First-principles data

With DFT (PBE), we obtain for ScAl3O6 [R3] (remark: without LO-TO splitting) a highest zone-center phonon of 693 cm⁻¹.

With DFT (PBE), we obtain for Sn$_3$Ge$_4$C [P3m1] (under biaxial strain of -2.25% in the (10$\bar{1}$0) plane, other dimensions fixed) (remark: doubtful) a density of states within about 0.2 eV of the Fermi level of 0.115 states/eV per atom.

Calculations on SiZrO4 [Pmmn] with DFT (PBEsol) (remark: doubtful: it includes the strain energy of another functional's geometry) yield a formation energy of -2.71 eV per atom. Experiment gives SiZrO4 (phase not stated) a formation enthalpy of -2034.7 kJ/mol (298 K).

With DFT (r2SCAN), we obtain for an atomically thin sheet of TiSSe a work function of 5.51 eV.